According to HSE06, an indium vacancy complexed with an oxygen vacancy in bixbyite indium(III) oxide (charge 0, spin 1/2, on the In site with 6 O at a mean 2.19 Å, about C1 symmetry, nucleus: In with 6 O at 2.13 to 2.25 Å, 2.25 Å from the atom with the most spin) (remark: this charge is never the stable one; the isotropic part lacks core polarization) has a smallest-magnitude principal value of the ¹¹⁵In hyperfine tensor of -62.1 MHz, a principal ¹¹⁵In hyperfine coupling constant of intermediate magnitude of -64.2 MHz and a ¹¹⁵In HFC tensor principal value of greatest magnitude of -70.4 MHz. According to HSE06, a zinc vacancy complexed with interstitial hydrogen in IGZO [No. 10] (Ga and Zn ordered in rows, charge 0, spin 1/2, about C1 symmetry, nucleus: In with 6 O at 2.14 to 2.24 Å, 3.08 Å from the atom with the most spin) (remark: this charge is never the stable one; the isotropic part lacks core polarization) has a smallest-magnitude principal value of the ¹¹⁵In hyperfine tensor of -19.0 MHz, a principal ¹¹⁵In hyperfine coupling constant of intermediate magnitude of -19.5 MHz and a ¹¹⁵In HFC tensor principal value of greatest magnitude of -21.3 MHz.